Simulation summary

Within BEEF-vdW, Au_Ti in Ti2Ag in I4/mmm (1 in 18) (remark: doubtful: it includes the strain energy of another functional's geometry) is found to have a substitution energy of -0.1 eV.

Within DFT (PBEsol), InGa3Al6As6Sb4 in C2 is found to have a volume of 26 Å³/atom.

V_B⁰ in BaCo2B2 in I4/mmm (25-atom cell, from the pure elements) was studied in PET-OMat-S (machine-learned potential), where its formation energy equals 1.9 eV.

Within r2SCAN meta-GGA, Rh6Sn6SbS5 in P1 (far pair) is found to have a lattice constant a of 8.912 Å, a lattice constant b of 8.909 Å, a lattice constant c of 9.458 Å and a shortest distance between the two Sb atoms of 5.643 Å.

Sn6Te3Se2 in C2/m was studied in r2SCAN meta-GGA (remark: doubtful: the cell and its end members may not have kept one structure), where its energy of mixing from Sn6Se5 and Sn6Te5 in the C2/m structure equals -8.691 meV/atom.

Within r2SCAN meta-GGA, the CuAl4(110) surface in I4/mmm (6.0 Å film) is found to have a mean distance to the nearest neighbour of 2.651 Å, a distance between the film's outermost nuclei of 4.138 Å and a shortest distance between two atoms of 2.495 Å.

Au_Cd (next to 3 O) in Cd3O2S in Cc (1 in 18) was studied in r2SCAN+D3(BJ), where its net spin moment of the cell equals 1 μB and its largest spin moment on one atom equals 0.292 μB.

Within rVV10, v_S⁰ (site 2 of 4) in W3VS4Se4 in P3m1 (36-atom cell) is found to have a density of states within about 0.4 eV of the Fermi level of 0.186 states/eV per atom, a spin polarisation near the Fermi level of -6.56 %, a net spin moment of the cell of 0.978 μB and a largest spin moment on one atom of 0.280 μB.

the ScPd7Ga2(100) surface in I4/mmm (6.0 Å film) was studied in HISS, where its work function equals 4.4 eV.

Within rVV10, Ga substituting for W in NbW2MoS8 in Imm2 (1 in 4) is found to have a substitution energy of 4.1 eV.

Sc2RhPd in Immm was studied in HSE06 hybrid DFT, where its calculated band gap equals 0.0 eV.

V_Tl⁰ (site 3 of 3) in Tl3TiOF5 in P1 (30-atom cell, from the pure elements) was studied in r2SCAN meta-GGA, where its formation energy equals 2.7 eV.